First-principles data

formula; symmetry; case; functional; E_vac − E_F [eV]
Ti5S8; C2/m; (0 0 1) surface plane, top layer 2 S, then 2 Ti; r2SCAN; 5.64
Y3AgAu2In3; P-62m; (11-21) surface plane, top layer 2 Au, then 2 Y; r2SCAN; 3.62
Sc4AgGaAl2; R-3m; (0001) surface, ending in half a plane of Ag over Sc; r2SCAN; 3.28
Sr14Al8Ge3; R-3; (01-12) surface plane, top layer Al, then Sr; r2SCAN; 2.41
In3S4; Fd-3m; (1 0 0) surface plane, top layer a half-occupied layer of In, then 2 S; r2SCAN; 4.33
Sc2RhB6; Pbam; (1 0 0) surface plane, top layer B, then B and Rh; r2SCAN; 4.79
Heusler Ni2ZrGa; Fm-3m; (1 0 0) surface plane, top layer ZrGa, then 2 Ni; r2SCAN; 3.70
CaYCu4Si4; P4/mmm; (1 0 0) surface plane, top layer CaCu2Si2, then YCu2Si2; r2SCAN; 4.11
Yb2MgS4; Fd-3m; (110) surface, ending in YbMgS2 over YbS2; r2SCAN; 5.85
LaPdAuGe2; P4/nmm; (0 0 1) surface plane, top layer La, then Ge; r2SCAN; 2.33
VPd2; Immm; (1 1 0) surface plane, top layer VPd2, then VPd2; r2SCAN; 4.56
MnIr2; Cm; (0 0 1) surface plane, top layer Ir, then Ir and Mn; r2SCAN; 5.29
YCuSb2; P4/nmm; (1 0 1) surface plane, top layer Sb, then CuSb; r2SCAN; 4.54
Sr4Bi3; I-43d; (3 1 0) surface plane, top layer a half-occupied layer of Sr, then Bi; r2SCAN+rVV10; 3.43
Heusler Pd2TiAl; -; (1 0 0) surface plane, top layer 2 Pd, then TiAl; r2SCAN; 4.61
V8Mn; I4/mmm; (1 1 0) surface plane, top layer 3 V, then V2Mn; r2SCAN; 4.70
YbMo6Se8; R-3; (01-12) surface plane, top layer Se, then a half-occupied layer of Se and Mo; r2SCAN; 5.09
CuAuSn; I4/mmm; (1 1 0) surface plane, top layer a half-occupied layer of Cu, then AuSn; r2SCAN; 4.48
Sr3RuO6; R-3; (11-20) surface plane, top layer O (out of SrO2), then 2 Sr, SrO2 and SrO2; r2SCAN; 3.56
YRh2GeSi; I4mm; (101) surface, ending in half a plane of Y over Rh; r2SCAN; 3.53
Ba3Sc2Cr2As2O5; I4/mmm; (103) surface, ending in half a plane of Ba over As; r2SCAN; 2.83
titanium(III) sulfide; C2/m; (0 1 0) surface plane, top layer TiS2, then Ti2S2; r2SCAN; 4.59
BaYPt2Zn2; P-3m1; (10-11) surface plane, top layer a half-occupied layer of Y, then Pt; r2SCAN; 3.12
CaZnGe; P-6m2; (10-11) surface plane, top layer Ca, then a half-occupied layer of Zn and ZnGe; r2SCAN; 3.13
Fe3Ge; Fm-3m; (110) surface, ending in Fe3Ge over Fe3Ge; r2SCAN; 4.62
LiHg3; P63/mmc; (10-11) surface, ending in 2 Hg over LiHg; r2SCAN; 3.94
TiNb3N4; Pm-3m; (1 1 1) surface plane, top layer 4 N, then TiNb3; r2SCAN; 5.55
Zr3Te; I-4; (110) surface, ending in Zr over Zr and Zr; r2SCAN; 3.21
Mn3CoAl4; P4/mmm; (0 0 1) surface plane, top layer Al, then Co; r2SCAN; 3.32
B2 HoAu; -; (1 0 0) surface plane, top layer Au, then Ho; r2SCAN; 4.41
D019 Co3Pt; P63/mmc; (0001) surface plane, top layer Co3Pt, then Co3Pt; r2SCAN; 4.91
Ta2AlC MAX phase; -; (0001) surface plane, top layer Ta, then C; r2SCAN; 5.05